{"compound": "InGa3Al2N6", "space_group": "Cm", "system": "+2% biaxial strain in the (001) plane", "method": "DFT-r2SCAN", "strain energy [meV/atom]": 11.44, "mean in-plane stress σ∥ (positive = tensile) [GPa]": 7.727}
{"compound": "Li2TaNbO6", "space_group": "Amm2", "system": "+1.5% biaxial (100) strain at constant perpendicular cell length", "method": "PET-OMat-S (machine-learned potential)", "strain energy [meV/atom]": 2.642, "mean in-plane stress σ∥ (positive = tensile) [GPa]": 1.885}
{"compound": "Mo2S3Se", "space_group": "P3m1", "system": "-3% uniaxial strain along [1-100]", "method": "rev-vdW-DF2", "strain energy [meV/atom]": 10.78, "uniaxial normal stress (compression negative) [GPa]": -6.269}
{"compound": "MgCd2SeTe2", "space_group": "Cm", "system": "uniaxial [010] strain of -1.5%", "method": "r2SCAN+D4", "strain energy [meV/atom]": 0.954, "uniaxial normal stress (compression negative) [GPa]": -0.608}